Simulation summary

- V5Ag [Cmmm]: HSE06 hybrid DFT ΔH$_{f}$ 0.2 eV per atom
- Mn4CP [I422, No. 97]: r2SCAN meta-GGA ΔH$_{f}$ 0.1 eV per atom
- MoPt$_{5}$ [Cmmm]: DFT (PBEsol) ΔH$_{f}$ -0.2 eV per atom
- CaMg2Sb2O8 [P-3]: MACE-MPA-0 (machine-learned potential) ΔH$_{f}$ -2.1 eV per atom
- Nb2CN [Cmc21]: OFR2 ΔH$_{f}$ -0.9 eV per atom
- Ti3CoRh2 [P4/mmm]: PET-OMat-S (machine-learned potential) ΔH$_{f}$ -0.6 eV per atom
- AlCoCu [I4mm]: PET-OMat-S (machine-learned potential) ΔH$_{f}$ -0.2 eV per atom
- Cd4SnSe5 [Imm2]: MACE-MPA-0+D3(BJ) (machine-learned potential) ΔH$_{f}$ -0.5 eV per atom
- Ac$_{3}$Br$_{3}$ClH$_{3}$I$_{2}$ [Cm]: r2SCAN+D3(BJ) ΔH$_{f}$ -1.9 eV per atom
- In3Al3NP5 [P3m1]: PET-OMat-S (machine-learned potential) ΔH$_{f}$ -0.3 eV per atom
- In5Al3Sb8 [Cm]: MACE-MPA-0 (machine-learned potential) ΔH$_{f}$ -0.1 eV per atom
- PbSe$_{3}$SrTeZn$_{2}$ [Pm]: DFT-LDA ΔH$_{f}$ -0.8 eV per atom
- BaF$_{8}$Pb$_{2}$Ra [P4/mmm]: r2SCAN meta-GGA ΔH$_{f}$ -3.3 eV per atom
- MgSe$_{4}$Te$_{2}$Zn$_{5}$ [P3m1]: HSE06 hybrid DFT ΔH$_{f}$ -0.8 eV per atom
- FeNbO$_{6}$Pb$_{2}$ [Fm$\bar{3}$m]: HSE06 hybrid DFT (remark: not the ground state) ΔH$_{f}$ -1.8 eV per atom
- Ga$_{2}$In$_{2}$SSe$_{3}$ [R3m]: r2SCAN+D3(BJ) ΔH$_{f}$ -0.7 eV per atom
- AgF$_{5}$Rb$_{2}$ [P4/mmm]: HSE06 hybrid DFT ΔH$_{f}$ -2.0 eV per atom
- GaLiSrZn$_{2}$ [Imm2]: HSE06 hybrid DFT ΔH$_{f}$ -0.2 eV per atom
- BaIr2Sb2 [I4/mmm]: rVV10 ΔH$_{f}$ -0.4 eV per atom
- Cs$_{4}$I$_{5}$Tl [I4]: optB88-vdW (remark: doubtful: it includes the strain energy of another functional's geometry) ΔH$_{f}$ -1.7 eV per atom
- Pb$_{3}$PtS$_{7}$Te [R3m]: DFT-LDA (remark: doubtful: it includes the strain energy of another functional's geometry) ΔH$_{f}$ -0.2 eV per atom
- In$_{3}$Mg$_{3}$Ni$_{2}$Zn [P$\bar{6}$2m]: r2SCAN meta-GGA ΔH$_{f}$ -0.1 eV per atom
- Cl$_{6}$Cs$_{2}$IrLi [Fm$\bar{3}$m]: r2SCAN meta-GGA ΔH$_{f}$ -1.6 eV per atom
- N$_{5}$Ru$_{2}$Ta$_{2}$V [P$\bar{6}$m2]: DFT-LDA (remark: doubtful: it includes the strain energy of another functional's geometry) ΔH$_{f}$ -0.7 eV per atom